First-principles data

With r²SCAN, we obtain for orthorhombic TaGa [#63] an interband ε2 averaged over 800–2500 nm of 37.

With r²SCAN, we obtain for tetragonal TiIrPdGa [#119] a Ga 4s electron count per atom (filled states) of 1.2, an EF-referenced center of mass of the occupied Ga 4s partial DOS of -7.70 eV, a Ga 4p electron count per atom (filled states) of 2.5 and an EF-referenced center of mass of the occupied Ga 4p partial DOS of -4.11 eV.

With r2SCAN+rVV10 shifted to the HSE06 gap, we obtain for monoclinic Bi3InSn2Se8 [#12] a static refractive index n(0) of 3.91, a high-frequency dielectric constant of 15.3, a 589 nm refractive index of 4.99, an optical birefringence (λ → ∞) of 0.402, an optical anisotropy Δn (589 nm) of 0.612 and an E_onset (direct absorption, α = 1/μm) of 1.07 eV.

With r²SCAN, we obtain for tetragonal Ru2NbSn [#139] a worst-axis ρ0λ of 55.7 ×10⁻¹⁶ Ω m².

Calculations on KFe(SeO4)2 [R-3] with r2SCAN+U yield a calculated minimum direct band gap of 2.86 eV.

With r2SCAN+rVV10, we obtain for tetragonal DyOI [#129] a shortest Dy–O bond length of 2.24 Å and a shortest Dy–I bond length of 3.34 Å.

With r2SCAN+rVV10 shifted to the HSE06 gap, we obtain for C6H6CdINO3 [P-1] an E_onset (direct absorption, α = 1/μm) of 4.41 eV, a calculated blueshift of the absorption onset from the bandgap of 0.14 eV, an E_onset (direct absorption, α = 10/μm) of 4.80 eV, a direct absorption coefficient at 589 nm of 0.00 per μm and an ideal solar conversion efficiency of a 0.5 micron thick PV cell without phonon-assisted absorption of 0.0 %.

With r²SCAN, we obtain for monoclinic Sc2Fe2In [#12] an average QTAIM atomic volume of Sc of 11.9 Å^3, an average QTAIM atomic volume of Fe of 19.6 Å^3 and an average QTAIM atomic volume of In of 25.3 Å^3.

With HSE06, we obtain for monoclinic Li8Bi2PdO10 [#12] a calculated Eg of 2.6 eV.

With r²SCAN, we obtain for MgZn2-type ErTc2 a R(450 nm) of 62 %, a R(550 nm) of 63 %, a R(633 nm) of 65 % and a R(650 nm) of 66 %.

Calculations on orthorhombic La6NiZn5 [#71] with r²SCAN yield a lanthanum 5d density of states at the Fermi energy per eV per lanthanum atom of 0.94, a lanthanum 4f density of states at the Fermi energy per eV per lanthanum atom of 0.11, a nickel 3d density of states at the Fermi energy per eV per nickel atom of 0.39 and a zinc 3d density of states at the Fermi energy per eV per zinc atom of 0.013.

With r2SCAN+rVV10, we obtain for tin-119 Mössbauer spectra of monoclinic Cs2Ce2SnS6 [#12] an isomeric shift of Sn referred to CaSnO3 or SnO2 of 3.77 mm/s, a Sn quadrupole splitting of 0.12 mm/s, an EFG Vzz (Sn) of -1.45 ×10²¹ V/m² and a ηQ(Sn) of 0.16.

Calculations on C11H11NO3 [P-1] with r2SCAN+rVV10 yield an EFG Vzz (N) of -4.48 ×10²¹ V/m², a ηQ(N) of 0.72, an abs(CQ) for N of 2.21 MHz and a highest pure quadrupole resonance frequency of nitrogen of 2.06 MHz.

Calculations on orthorhombic Tl2CrNpO8 [#65] with r2SCAN shifted to the HSE06 gap yield a refractive index for 589 nm light polarised parallel to the a-axis of 2.68, a n (E ∥ b, λ = 589 nm) of 2.24 and a refractive index for 589 nm light polarised parallel to the c-axis of 2.58.

Calculations on C14 Laves phase GdOs2 with r²SCAN yield a shear modulus of 49.8 GPa, an E of 139 GPa, a Poisson ratio (ν) of 0.39, a crystal density of 16.5 g/cm³, a bulk modulus under hydrostatic loading of 216 GPa and a universal anisotropy index A^U of 0.05.

Calculations on SrAgAu2In [I-4m2] with r²SCAN yield a shear modulus of 17.6 GPa, an E of 48.7 GPa, a Poisson ratio (ν) of 0.38, a crystal density of 9.87 g/cm³, a bulk modulus under hydrostatic loading of 68.3 GPa and a universal anisotropy index A^U of 0.59.